* AgLi₂Cl₃ (space group #71), (010) surface, thickness t = 5.2 Å: PW91 (remark: doubtful: it includes the strain energy of another functional's geometry) surface formation energy 0.07 J/m²
* La2Y2Sc3AlO12 (space group P-4): MACE-MPA-0 (machine-learned potential) highest Γ-point phonon frequency of the simulation cell 797.7 cm⁻¹